Computed values

- FeNiAl$_{2}$ (space group P4/mmm): GAM volume 11.8 Å³ per atom